- an O vacancy near the interface of amorphous SiO2 on β-Ga2O3(-201), 1.7 Å into the β-Ga2O3 from interface 2, at a site bonded to 3 Ga, Fermi level at the VBM of β-Ga2O3, against O2 molecules: r2SCAN (remark: one site in one model; not checked against measurements) E_f (q = 0) 3.98 eV